At the HSE06@PBE level, a (1 0 0)-oriented orthorhombic Al1 Ga1 In1 Sb3 surface (space group Imm2, orthorhombic) (t_film = 8.9 Å) shows a calculated band gap of 1.2 eV.